Computed values

| Compound | Symmetry | Method | Result |
|---|---|---|---|
| K3ClF6 | P2_1/c | r²SCAN | mean Bader atomic volume of potassium 20.5 Å³; mean Bader atomic volume of chlorine 15.7 Å³; mean Bader atomic volume of fluorine 17.2 Å³ |
| AgPdGaO4 | Imma | r²SCAN | mean Bader atomic volume of silver 18.6 Å³; mean Bader atomic volume of palladium 11.9 Å³; mean Bader atomic volume of gallium 7.4 Å³; mean Bader atomic volume of oxygen 11.3 Å³ |
| Sc2MoC2 | C2/c | r²SCAN | mean Bader atomic volume of scandium 11.1 Å³; mean Bader atomic volume of molybdenum 19.6 Å³; mean Bader atomic volume of carbon 14.2 Å³ |
| LiSr4Mo3O12 | Im-3m | r²SCAN+U | mean Bader atomic volume of lithium 3.0 Å³; mean Bader atomic volume of strontium 16.3 Å³; mean Bader atomic volume of molybdenum 8.9 Å³; mean Bader atomic volume of oxygen 13.2 Å³ |
| BaSr2Ge | Cmcm | r²SCAN | mean Bader atomic volume of barium 42.1 Å³; mean Bader atomic volume of strontium 31.7 Å³; mean Bader atomic volume of germanium 56.1 Å³ |
| Zr2PtP | P2_1/m | r²SCAN | mean Bader atomic volume of zirconium 14.0 Å³; mean Bader atomic volume of platinum 24.9 Å³; mean Bader atomic volume of phosphorus 20.4 Å³ |
| C14H6CoKN2O8 | I4_1/a | r²SCAN+rVV10 | mean Bader atomic volume of potassium 20.4 Å³; mean Bader atomic volume of cobalt 7.2 Å³; mean Bader atomic volume of carbon 8.1 Å³; mean Bader atomic volume of oxygen 16.5 Å³; mean Bader atomic volume of nitrogen 10.8 Å³; mean Bader atomic volume of hydrogen 5.7 Å³ |
| SrZnOSe | Cmc21 | r²SCAN | mean Bader atomic volume of strontium 18.7 Å³; mean Bader atomic volume of zinc 13.2 Å³; mean Bader atomic volume of oxygen 16.3 Å³; mean Bader atomic volume of selenium 35.9 Å³ |